Calculations on HNMe2 adsorbed on α-cristobalite SiO2(101) with 4.9 Cl per nm² (coverage 0.61 per nm², intact) with r2SCAN+rVV10 yield a q_ads (Bader, net) of 0.00 e and an adsorption-induced vacuum level shift of -0.12 eV.
Calculations on an ordered monolayer of the amine C8H19N (R-NH2 → RNH2*, R = octyl) on uncoated NiAl(110) substrate (2-molecule cell, 3.46 molecules/nm²) with rev-vdW-DF2 (remark: this kind of calculation missed its lab check; such changes were mostly too negative) yield a change in work function after coating (Δφ) of -2.50 eV.